Simulation summary

formula  case  theory  remark  C 1s XPS chemical shift vs. gas-phase DMAI (its C bonded to 3 H and Al) [eV]
amorphous InGaZnO4 with 6.9 OH per nm²  C atom (bonded to 3 H and Al; one of 2 alike) of intact adsorbed AlMe2(OiPr), coverage 0.86 per nm²  HSE06 ΔSCF on r2SCAN+rVV10 geometries  not checked against measurements; one small patch, and a learned potential made the glass; the surface is metastable, as it has a lower form; a bond of the surface opens  -1.46